Calculations on Vac$_{V}^{×}$ in V$_{3}$N$_{2}$ in R-3c (40-site supercell) with r²SCAN yield an electronic density of states near the Fermi level (within about 0.4 eV) of 0.575 states/eV per atom.
Calculations on Ag$_{Pt}$ in LaPtPdIn in P-6m2 (1 of 8 replaced) with HISS yield an electronic density of states near the Fermi level (within about 0.4 eV) of 0.390 states/eV per atom.
Calculations on Ag$_{2}$HfP$_{2}$ in C2/m with GGA-PBEsol (remark: doubtful: the average over energy may be far from the value at the Fermi level itself, and can even change the other way) yield an electronic density of states near the Fermi level (within about 0.4 eV) of 0.161 states/eV per atom.
With GGA-PBEsol, we obtain for Ba2SrAg in Pnma an electronic density of states near the Fermi level (within about 0.4 eV) of 1.161 states/eV per atom, a shear modulus (VRH average) of 6.83 GPa, a Hill Young's modulus E$_{H}$ of 17.65 GPa, an isotropic Poisson ratio (VRH) of 0.292, an aggregate compressional wave velocity V$_{P}$ of 2.284 km s⁻¹ and a v$_{t}$ (polycrystal) of 1.238 km s⁻¹.
With r²SCAN, we obtain for Mg$_{3}$PtPd$_{2}$Zn$_{3}$ in P-62m an electronic density of states near the Fermi level (within about 0.4 eV) of 0.325 states/eV per atom.
With GGA-PBEsol, we obtain for MnReFe$_{4}$Al$_{6}$ in C2/m an electronic density of states near the Fermi level (within about 0.4 eV) of 1.087 states/eV per atom, a DOS spin polarization near E$_{F}$ of -45.00 % and a largest on-site spin moment of 2.468 μB.
With SOGGA11, we obtain for ε-titanium monoxide (remark: doubtful: the average over energy may be far from the value at the Fermi level itself, and can even change the other way) an electronic density of states near the Fermi level (within about 0.4 eV) of 0.255 states/eV per atom.
With HSE, we obtain for CaScPt$_{2}$Al in I-4m2 an electronic density of states near the Fermi level (within about 0.4 eV) of 0.424 states/eV per atom.
With r²SCAN, we obtain for NiAs-type ScTe in P63/mmc an electronic density of states near the Fermi level (within about 0.4 eV) of 0.755 states/eV per atom.
With GGA-PBEsol, we obtain for a neutral Ni-on-Ga antisite in Zr2PdNiCu2Ga2 in P-4m2 (32-atom cell) an electronic density of states near the Fermi level (within about 0.4 eV) of 0.482 states/eV per atom.
Calculations on V$_{Nb}^{×}$ in NbMoS$_{2}$Se$_{2}$ in P-1 (24-site supercell) with optB88-vdW (remark: doubtful: the average over energy may be far from the value at the Fermi level itself, and can even change the other way) yield an electronic density of states near the Fermi level (within about 0.4 eV) of 0.434 states/eV per atom.
With GGA-PBEsol, we obtain for V$_{Ru}^{×}$ (next to 6 Ru, 2 Sb and 6 Ti) in Ti$_{5}$Ru$_{6}$Sb in Immm (24-site supercell) (remark: doubtful: the average over energy may be far from the value at the Fermi level itself, and can even change the other way) an electronic density of states near the Fermi level (within about 0.4 eV) of 0.310 states/eV per atom.
Calculations on S$_{Te}$ in Sb$_{3}$Te$_{2}$Se$_{2}$ in C2/m (S doping level: 12.5%) with GGA-PBEsol yield an electronic density of states near the Fermi level (within about 0.4 eV) of 0.371 states/eV per atom.
With SOGGA, we obtain for Ti$_{3}$Nb$_{2}$W$_{2}$N$_{7}$ in P3m1 an electronic density of states near the Fermi level (within about 0.4 eV) of 0.377 states/eV per atom.
With HSE12s, we obtain for Bi substituting for Se (site 5 of 5) in Pt5S3Se5Te2 in P3m1 (20% Bi) an electronic density of states near the Fermi level (within about 0.4 eV) of 0.191 states/eV per atom.
Calculations on In$_{Ge}$ in Mn$_{2}$PtGe in P4/mmm (1 of 8 replaced) with r²SCAN yield an electronic density of states near the Fermi level (within about 0.4 eV) of 0.519 states/eV per atom, a DOS spin polarization near E$_{F}$ of -2.69 %, a total spin moment per cell of 63.39 μB and a largest on-site spin moment of 3.998 μB.
With r²SCAN, we obtain for MgAgSe2O6 in C2/m an electronic density of states near the Fermi level (within about 0.4 eV) of 0.213 states/eV per atom.
Calculations on Ti$_{6}$Ir$_{7}$Al$_{16}$ in Fm-3m with HISS+SOC (remark: doubtful) yield an electronic density of states near the Fermi level (within about 0.4 eV) of 0.405 states/eV per atom.
Calculations on Pb$_{Al}$ in L10 titanium aluminide (1 of 16 replaced) with HSE yield an electronic density of states near the Fermi level (within about 0.4 eV) of 0.551 states/eV per atom.
Calculations on NbW4Si10 in I4/mmm with BEEF-vdW yield an electronic density of states near the Fermi level (within about 0.4 eV) of 0.193 states/eV per atom.
With MS-B86bl, we obtain for MgSc$_{4}$Zr in P4/mmm an electronic density of states near the Fermi level (within about 0.4 eV) of 1.387 states/eV per atom.
Calculations on V$_{Fe}^{×}$ in TiMnFe$_{4}$ in F-43m (24-site supercell) with GGA-PBEsol (remark: doubtful) yield an electronic density of states near the Fermi level (within about 0.4 eV) of 1.124 states/eV per atom, a DOS spin polarization near E$_{F}$ of 13.87 %, a total spin moment per cell of 34.97 μB and a largest on-site spin moment of 3.309 μB.
Calculations on Ta$_{6}$RhPt$_{5}$ in Immm with optB86b-vdW yield an electronic density of states near the Fermi level (within about 0.4 eV) of 0.602 states/eV per atom.
With HSE, we obtain for Hf$_{Mo}$ in Nb$_{2}$MoCu in P4/mmm (1 of 8 replaced) an electronic density of states near the Fermi level (within about 0.4 eV) of 0.644 states/eV per atom.